## Ti2HfCN2 (space group #71), Bi substituting for Ti, doped with 25% bismuth, biaxially strained by -0.8% in the ordered crystal's own (100) plane
PBEsol results
unit-cell parameter a: 3.289 Å
lattice parameter b: 4.355 Å
unit cell dimension c: 9.097 Å
mean dopant-site bond length (CN = 6): 2.350 Å
relative change in mean atomic volume: 6.766 %